formula  symmetry  method  result
ZrNiGe2 (zirconium nickel germanide)  P4/nmm  r2SCAN  imaginary part of the interband dielectric function at 3 eV 16; imaginary part of the interband dielectric function at 5 eV 11
Sn2V4CN  P-3m1  r2SCAN  imaginary part of the interband dielectric function at 0.5 eV 83; imaginary part of the interband dielectric function at 0.75 eV 41; imaginary part of the interband dielectric function at 1 eV 34; imaginary part of the interband dielectric function at 1.25 eV 31; imaginary part of the interband dielectric function at 1.5 eV 25; imaginary part of the interband dielectric function at 2 eV 18
intermetallic Y12MgCu6  Im-3  r2SCAN  imaginary part of the interband dielectric function at 0.5 eV 74; imaginary part of the interband dielectric function at 0.75 eV 71; imaginary part of the interband dielectric function at 1 eV 47; imaginary part of the interband dielectric function at 1.25 eV 26; imaginary part of the interband dielectric function at 1.5 eV 20; imaginary part of the interband dielectric function at 2 eV 15
intermetallic Au2NiAl  P4/mmm  r2SCAN  imaginary part of the interband dielectric function at 0.5 eV 21; imaginary part of the interband dielectric function at 0.75 eV 23; imaginary part of the interband dielectric function at 1 eV 38; imaginary part of the interband dielectric function at 1.25 eV 26; imaginary part of the interband dielectric function at 1.5 eV 16; imaginary part of the interband dielectric function at 2 eV 20
NiRu4Ir4  I4/mmm  r2SCAN  imaginary part of the interband dielectric function at 3 eV 22; imaginary part of the interband dielectric function at 5 eV 5.8
intermetallic NaIrIn5  P4/mmm  r2SCAN  imaginary part of the interband dielectric function at 3 eV 12; imaginary part of the interband dielectric function at 5 eV 4.4
intermetallic Ba2Ag4AuGa3  P-4m2  r2SCAN  imaginary part of the interband dielectric function at 0.5 eV 77; imaginary part of the interband dielectric function at 0.75 eV 56; imaginary part of the interband dielectric function at 1 eV 33; imaginary part of the interband dielectric function at 1.25 eV 23; imaginary part of the interband dielectric function at 1.5 eV 18; imaginary part of the interband dielectric function at 2 eV 14
intermetallic PrCuGa3  I4mm  r2SCAN  imaginary part of the interband dielectric function at 0.5 eV 42; imaginary part of the interband dielectric function at 0.75 eV 45; imaginary part of the interband dielectric function at 1 eV 39; imaginary part of the interband dielectric function at 1.25 eV 39; imaginary part of the interband dielectric function at 1.5 eV 28; imaginary part of the interband dielectric function at 2 eV 30
Ta5W4  I4/mmm  r2SCAN  imaginary part of the interband dielectric function at 3 eV 19; imaginary part of the interband dielectric function at 5 eV 17
TaNbW2S8  Pmm2  r2SCAN+rVV10  imaginary part of the interband dielectric function at 3 eV 9.3; imaginary part of the interband dielectric function at 5 eV 9.4
YIrB4 (yttrium iridium boride)  I4/mmm  r2SCAN  imaginary part of the interband dielectric function at 3 eV 12; imaginary part of the interband dielectric function at 5 eV 10
intermetallic NbCuIn  I4mm  r2SCAN  imaginary part of the interband dielectric function at 0.5 eV 28; imaginary part of the interband dielectric function at 0.75 eV 36; imaginary part of the interband dielectric function at 1 eV 31; imaginary part of the interband dielectric function at 1.25 eV 26; imaginary part of the interband dielectric function at 1.5 eV 21; imaginary part of the interband dielectric function at 2 eV 18
intermetallic Hf3Ag2  I4/mmm  r2SCAN  imaginary part of the interband dielectric function at 3 eV 14; imaginary part of the interband dielectric function at 5 eV 7.0
Pd6Cu5Ge (palladium copper germanide)  Cmmm  r2SCAN  imaginary part of the interband dielectric function at 3 eV 10; imaginary part of the interband dielectric function at 5 eV 5.4
Y5Pt3  P63/mcm  r2SCAN  imaginary part of the interband dielectric function at 3 eV 6.7; imaginary part of the interband dielectric function at 5 eV 8.0
intermetallic FeNi  P-6m2  r2SCAN  imaginary part of the interband dielectric function at 3 eV 17; imaginary part of the interband dielectric function at 5 eV 6.2
Cu2SBr2  C2/m  r2SCAN  imaginary part of the interband dielectric function at 3 eV 2.0; imaginary part of the interband dielectric function at 5 eV 2.3
LaMgPt4  F-43m  r2SCAN  imaginary part of the interband dielectric function at 3 eV 13; imaginary part of the interband dielectric function at 5 eV 8.1
CaPd5Sb2 (calcium palladium antimonide)  Immm  r2SCAN  imaginary part of the interband dielectric function at 0.5 eV 70; imaginary part of the interband dielectric function at 0.75 eV 44; imaginary part of the interband dielectric function at 1 eV 32; imaginary part of the interband dielectric function at 1.25 eV 21; imaginary part of the interband dielectric function at 1.5 eV 18; imaginary part of the interband dielectric function at 2 eV 14
intermetallic Sr2MgAu2  P4/mbm  r2SCAN  imaginary part of the interband dielectric function at 3 eV 2.5; imaginary part of the interband dielectric function at 5 eV 5.0
ScMg4Zn7  P3m1  r2SCAN  imaginary part of the interband dielectric function at 3 eV 12; imaginary part of the interband dielectric function at 5 eV 3.2
elemental bismuth-IV  Cmce  r2SCAN+rVV10  imaginary part of the interband dielectric function at 3 eV 14; imaginary part of the interband dielectric function at 5 eV 2.9
Cu2ZrTe3 (copper zirconium telluride)  C2/m  r2SCAN+rVV10  imaginary part of the interband dielectric function at 0.5 eV 4.6; imaginary part of the interband dielectric function at 0.75 eV 5.1; imaginary part of the interband dielectric function at 1 eV 5.2; imaginary part of the interband dielectric function at 1.25 eV 6.3; imaginary part of the interband dielectric function at 1.5 eV 9.1; imaginary part of the interband dielectric function at 2 eV 12
WPt9Cu2  P4/mmm  r2SCAN  imaginary part of the interband dielectric function at 0.5 eV 102; imaginary part of the interband dielectric function at 0.75 eV 74; imaginary part of the interband dielectric function at 1 eV 63; imaginary part of the interband dielectric function at 1.25 eV 52; imaginary part of the interband dielectric function at 1.5 eV 63; imaginary part of the interband dielectric function at 2 eV 32
intermetallic LaRuIr2Al4  R-3m  r2SCAN  imaginary part of the interband dielectric function at 3 eV 12; imaginary part of the interband dielectric function at 5 eV 7.0
Nb2Ru2Zn  Cmcm  r2SCAN  imaginary part of the interband dielectric function at 0.5 eV 53; imaginary part of the interband dielectric function at 0.75 eV 49; imaginary part of the interband dielectric function at 1 eV 35; imaginary part of the interband dielectric function at 1.25 eV 33; imaginary part of the interband dielectric function at 1.5 eV 31; imaginary part of the interband dielectric function at 2 eV 33
NbV4In  F-43m  r2SCAN  imaginary part of the interband dielectric function at 3 eV 19; imaginary part of the interband dielectric function at 5 eV 11
Pd8BBi2  C2/m  r2SCAN  imaginary part of the interband dielectric function at 3 eV 11; imaginary part of the interband dielectric function at 5 eV 7.4
NdBe13  Fm-3c  r2SCAN  imaginary part of the interband dielectric function at 0.5 eV 56; imaginary part of the interband dielectric function at 0.75 eV 21; imaginary part of the interband dielectric function at 1 eV 18; imaginary part of the interband dielectric function at 1.25 eV 14; imaginary part of the interband dielectric function at 1.5 eV 13; imaginary part of the interband dielectric function at 2 eV 15
Au3Ge2 (gold germanide)  Cmcm  r2SCAN  imaginary part of the interband dielectric function at 0.5 eV 103; imaginary part of the interband dielectric function at 0.75 eV 67; imaginary part of the interband dielectric function at 1 eV 54; imaginary part of the interband dielectric function at 1.25 eV 52; imaginary part of the interband dielectric function at 1.5 eV 45; imaginary part of the interband dielectric function at 2 eV 23
Sc5Rh2Ga5  Immm  r2SCAN  imaginary part of the interband dielectric function at 0.5 eV 37; imaginary part of the interband dielectric function at 0.75 eV 33; imaginary part of the interband dielectric function at 1 eV 33; imaginary part of the interband dielectric function at 1.25 eV 26; imaginary part of the interband dielectric function at 1.5 eV 25; imaginary part of the interband dielectric function at 2 eV 19
La2Ni4CuB4 (lanthanum nickel copper boride)  C2/m  r2SCAN  imaginary part of the interband dielectric function at 3 eV 15; imaginary part of the interband dielectric function at 5 eV 7.5